Simulation summary

Calculations on IrGe₂ (space group Fm3̄m) with MACE-MPA-0 (machine-learned potential) yield a shear modulus (Hill average) of 25.61 GPa, a Young's modulus (Hill average) of 72.69 GPa, an elastic constant C11 of 176.6 GPa, an elastic constant C12 of 136.5 GPa, an elastic constant C44 of 30.14 GPa and a Poisson's ratio (Hill average) of 0.419.

With HSE06 hybrid DFT, we obtain for NiC₂N₂SeS (space group Cm) (+1.5% uniaxial deformation along [010]) a net moment of 0.29 μB per atom.

With r2SCAN+SOC, we obtain for Ti2Mo2CN (space group Imm2) an energy of formation of -0.66 eV per atom.

Calculations on VAs2 (space group C2/m) with r2SCAN meta-GGA yield a mean distance from the V site to its 11 nearest neighbours of 2.738 Å.

Calculations on I8Br3Cl (space group P1) with r2SCAN+D3(BJ) yield a calculated band gap of 1.43 eV.

Calculations on AgBSe₂ (space group I4̄2d) with DFT (PBEsol) yield a mean electron mass of 0.37 electron masses.

Calculations on CoFe₃Ca₂Si₄ (space group C222) with DFT (PBEsol) yield an energy of mixing from CaFe2Si2 and CaCo2Si2 in the I4/mmm structure of -5.917 meV/atom, a Poisson's ratio (Hill average) of 0.256, a longitudinal speed of sound in a polycrystal of 6.693 km/s, a transverse speed of sound in a polycrystal of 3.831 km/s and an elastic Debye temperature of 516.4 K.

With DFT (PBEsol), we obtain for B₂Al₄Sb₅As (space group P3m1) (remark: without LO-TO splitting) a top optical phonon of 576 cm⁻¹.

With MS0, we obtain for ZnAu₂GeSe₄ (space group I4̄) a volume of 24.2 Å³ per atom.

With r2SCAN meta-GGA, we obtain for Al₂CuAg (space group Cm) a volume of 14.9 Å³ per atom.

With r2SCAN meta-GGA, we obtain for AlCoIrTi (space group F4̄3m) (under an applied pressure of 16 GPa) a calculated band gap of 0.00 eV.

With BLYP, we obtain for ZrAgGe2 (space group P4/nmm) a density of states within about 0.2 eV of the Fermi level of 0.490 states/eV per atom.

With MS2, we obtain for AuPdCa₂ (space group Fm3̄m) a volume of 22.7 Å³ per atom.

With optPBE-vdW, we obtain for AlMoW₂ (space group Ama2) a density of states within about 0.2 eV of the Fermi level of 0.458 states/eV per atom.

Calculations on Pt₂NbSe₃Te₃ (space group P3m1) with BEEF-vdW yield a volume of 25.9 Å³ per atom.

With B3PW91, we obtain for AgInC4N4 (space group P-43m) a calculated band gap of 6.08 eV.